{"compound": "amorphous In-Ga oxide (In:Ga = 1:1)", "system": "O atom (bonded to 2 In and 1 Ga; 2.61 Å from the defect) at an O vacancy with one H 2.4 Å away (charge -1; as H on metal; the missing O was bonded to 1 In and 2 Ga; the metals nearest to the vacant site are Ga at 1.3 Å, In at 1.9 Å, Ga at 2.2 Å, Ga at 3.6 Å and In at 3.6 Å)", "method": "r²SCAN", "remark": "not checked against measurements; a learned potential made the glass; metals trap two of the electrons, and in HSE06 such forms are almost never as stable as charge +1; without the cell's charged background, about 0.2 eV higher per unit of positive charge; with the core hole its sign may differ", "ΔE_B(O 1s, initial state) with respect to the pristine-film O average [eV]": 0.04, "initial-state ΔBE(O 1s) vs. the same atom without the defect [eV]": -0.03}
{"compound": "amorphous In-Ga-Zn-O (In:Ga:Zn = 2:3:1)", "system": "O atom (bonded to 3 In and 1 Ga; 3.90 Å from the defect) at an O vacancy holding two H (charge +2; as one H on metal and a hydroxyl; the missing O was bonded to 2 In and 1 Ga; nearest metals Ga at 1.8 Å, In at 2.1 Å, In at 2.5 Å, Ga at 2.9 Å and Zn at 3.1 Å)", "method": "r²SCAN", "remark": "not checked against measurements; a learned potential made the glass; without the cell's charged background, about 0.2 eV higher per unit of positive charge; with the core hole its sign may differ", "ΔE_B(O 1s, initial state) with respect to the pristine-film O average [eV]": -0.04, "initial-state ΔBE(O 1s) vs. the same atom without the defect [eV]": 0.10}
{"compound": "amorphous In-Ga-Zn oxide (In:Ga:Zn = 3:2:1)", "system": "O atom (bonded to 1 In, 1 Ga and 1 Zn; 2.86 Å from the defect) at an O vacancy (charge 0; the missing O was bonded to 3 In; nearest metals In at 1.7 Å, In at 2.0 Å, In at 2.3 Å, Ga at 3.0 Å and Ga at 3.5 Å)", "method": "r²SCAN", "remark": "not checked against measurements; a learned potential made the glass; with the core hole its sign may differ", "ΔE_B(O 1s, initial state) with respect to the pristine-film O average [eV]": -0.10, "initial-state ΔBE(O 1s) vs. the same atom without the defect [eV]": 0.22}
{"compound": "a-Ga-Zn-O (cation ratio Ga:Zn = 1:5)", "system": "O atom (bonded to 4 Zn; 3.84 Å from the defect) at interstitial H (charge -1; as a hydroxyl; nearest metals Ga at 2.4 Å, Zn at 2.4 Å, Zn at 2.8 Å, Zn at 3.0 Å and Zn at 3.1 Å)", "method": "r²SCAN", "remark": "not checked against measurements; a learned potential made the glass; metals trap two of the electrons, and in HSE06 such forms are almost never as stable as charge +1; includes a lasting rearrangement of the glass; without the cell's charged background, about 0.2 eV higher per unit of positive charge; with the core hole its sign may differ", "ΔE_B(O 1s, initial state) with respect to the pristine-film O average [eV]": 0.20, "initial-state ΔBE(O 1s) vs. the same atom without the defect [eV]": -0.06}